First-principles data

ScFeCl₆, ultrathin sheet, isotropic in-plane strain of +2%
functional: HSE06
magnetic moment: 0.62 μB/atom

triclinic ZnGe₂O₅ (P1̄, #2)
functional: HSE06@PBE
calculated smallest direct gap: 4.098 eV